Computed values

We ran r²SCAN-D4/SMD//B3LYP-D4 on the aqueous reaction HF + H8O13Si8 (SMILES O[Si]12O[SiH]3O[SiH]4O[SiH]5O[SiH](O3)O[SiH](O[SiH](O5)O[SiH](O4)O1)O2) → H9FO13Si8 (SMILES O[SiH]1O[SiH]2O[SiH]3O[SiH](O1)O[SiH]1O[SiH](O3)O[SiH](O2)O[Si](O)(F)O1) (undissociated molecules at 1 mol/L in pure water, no explicit solvent) (remark: checked against only a few measurements; the continuum hydrates HF too weakly) and found that its ΔG$_{rxn}$ at 25 °C is -15.9 kJ/mol.
When the aqueous reaction HF + C3H12O2Si3 (SMILES O[Si]1(O)C[SiH2]C[SiH2]C1) → SiF(OH)2(CH2SiH2CH2SiH2CH3) (undissociated molecules at 1 mol/L in pure water, no explicit solvent) is calculated with r²SCAN-D4/SMD//B3LYP-D4 (remark: checked against only a few measurements; the continuum hydrates HF too weakly), the ΔG$_{rxn}$ at 25 °C is -115.4 kJ/mol.